DFT results

low-density a-InGaZnO4 (ρ = 5.24 g/cm³), O vacancy holding one H (charge 0; as H on metal; the missing O was bonded to 1 In, 1 Ga and 1 Zn; nearest metals Ga at 1.7 Å, Zn at 1.9 Å, Zn at 2.9 Å, In at 3.1 Å and In at 3.6 Å) | HSE06 on r²SCAN geometries (remark: not checked against measurements; a learned potential made the glass; it may ionize in a larger cell) | standard deviation of the whole ESR pattern from In, Ga and H hyperfine splittings 524.7 mT | standard deviation of the whole ESR pattern from In, Ga and H hyperfine splittings (without the nucleus that adds most) 48.2 mT | participation ratio of the spin (as a share of a cell of about 170 atoms) 0.032